Computed values

1. cubic Re$_{2}$VNb in Fm-3m: r²SCAN+SOC volume 15.1 Å3/atom
2. tetragonal LiNaSeO$_{4}$ in I-4: DFT-LDA (remark: doubtful: it relaxed to a cell whose proportions differ from the given one's by over 8%) Debye temperature from elastic wave velocities 189.7 K
3. rhombohedral Co$_{2}$CdMgO$_{4}$ in R3m: DFT (PBEsol) (remark: not the ground state) density of states N(E) averaged over approximately E$_{F}$ ± 0.2 eV 0.502 states/eV per atom, spin polarization near E$_{F}$ -73.60 %, maximum atom-resolved spin moment 2.406 Bohr magnetons
4. Ba2Ni3Ga in Pmm2: HSE06 hybrid DFT computed band gap E$_{g}$ 0.00 eV
5. Mg4GeSe4S in Cm: PET-OMAD-S (machine-learned potential) G$_{VRH}$ 41.53 GPa, Hill-averaged Young's modulus 102.7 GPa, maximum zone-centre phonon frequency ω$_{max}$ of the modelled cell 246.4 cm^-1, mixing energy relative to Mg$_{4}$GeS$_{5}$ and Mg$_{4}$GeSe$_{5}$ in the I4 structure 5.602 meV/atom, Poisson's ratio from the Hill-averaged bulk and shear moduli 0.236, isotropic aggregate V$_{P}$ 5.287 km/s
6. Na4Ni3Pd3 in Cm: HSE06 hybrid DFT (remark: doubtful) volume 19.9 Å3/atom
7. monoclinic SbAs$_{3}$O$_{2}$S$_{4}$ in Cm: r²SCAN+D3(BJ) (remark: doubtful: the cell and its end members may not have kept one structure) mixing energy relative to As$_{2}$OS$_{2}$ and Sb$_{2}$OS$_{2}$ in the Cmc21 structure 35.38 meV/atom
8. orthorhombic Ba$_{4}$P$_{2}$S in Cmce: r2SCAN meta-GGA E$_{f}$ -1.41 eV atom⁻¹
9. cubic GaMn in Pm-3m: GW (G₀W₀@PBEsol) density of states N(E) averaged over approximately E$_{F}$ ± 0.2 eV 0.887 states/eV per atom, spin polarization near E$_{F}$ -40.47 %
10. trigonal Mg$_{5}$SrP$_{4}$ in P-3m1: DFT (PBEsol) lowest optical phonon frequency at Γ (imaginary shown as negative) 87.97 cm^-1, average high-frequency dielectric constant 8.666, zero-frequency electronic refractive index (directional average) 2.944
11. orthorhombic ZnTi$_{2}$N in Cmcm: RPA@r²SCAN E$_{f}$ -1.05 eV atom⁻¹
12. triclinic Zn$_{2}$Mg$_{3}$S$_{4}$Te in P1: r²SCAN+D3(BJ)-ATM electron effective mass 0.23 m₀